Simulation summary

Formula & Case & Method & Remark & Change in the vacuum level difference across the slab relative to the undoped slab (positively polarised face minus negatively polarised face) [eV] \\
\hline
freestanding (0001)-oriented film of wurtzite ZnO (P63mc, 7 cation layers thick) & 2×2 cell, 2 pairs of OH⁻ (+ face) and H⁺ (− face), 1 Zn → Ca per 36 Å² cell, dopants in the outermost cation plane at the − face & r2SCAN on r2SCAN+rVV10 geometries & not checked against measurements; sensitive to the arrangement of H & 0.04 \\